Simulation summary

polar orthorhombic (Pca21) ZrO2 with Ti on 12.5% of the cation sites, (001) film at 0% biaxial strain, one quasi-random Zr28Ti4O64 cell, single domain, axis 1 the long one and 3 along the polarization as counted from fluorite / DFT (PBEsol) (remark: not checked against measurements) / C11 258 GPa / C22 345 GPa / C33 339 GPa / C23 99 GPa / C13 56 GPa / C12 87 GPa